Computed values

crystal & case & functional & ECN(Zn) & average bond length of Zn [Å] & ECN(Sr) & average bond length of Sr [Å] & ECN(O) & average bond length of O [Å] \\
\hline
Sr-doped zinc-blende ZnO (8.33% of cations replaced) & zero external stress, random alloy modelled by one Zn$_{44}$Sr$_4$O$_{48}$ SQS & r2SCAN+rVV10 & 4.0 & 1.972 & 4.0 & 2.346 & 3.8 & 1.978 \\